Computed values

Compound, Space group, Case, Functional, Work function [eV], experiment
Zr3Ta2Ga3C, "P6_3/mcm, no. 193", (11-20) surface plane, GGA-PBEsol, 4.4, -
CaAl3, R-3m, (11-20) surface, r²SCAN, 4.0, -
RhPdAuIn2, "Pmc2_1, no. 26", (010) surface plane, r²SCAN+rVV10, 4.8, -
triclinic RhBi2, -, (100) surface plane, r²SCAN+rVV10, 3.9, -
YNi3P3, I4/mmm, "(105) surface, no spin", GGA-PBEsol, 4.5, -
cobalt metal, "Fm-3m, no. 225", (110) surface plane, r²SCAN, 4.5, "Co (fcc, Fm-3m): work function 5 eV"
FeAl2Si, "P6_3/mmc, no. 194", "(10-10) surface plane, no spin", r²SCAN, 4.3, -
half-Heusler HfIrBi, -, (110) surface plane, r²SCAN, 4.0, -
Co5Pt4, I4/mmm, (211) surface, r²SCAN, 4.8, -
B33 HfPt, -, (111) surface plane, r²SCAN, 4.1, -
MgNiIr5CdB2, "Cmmm, no. 65", (010) surface plane, r²SCAN, 4.6, -
Sc5Ru4Ga, "Cmmm, no. 65", (100) surface plane, r²SCAN, 4.0, -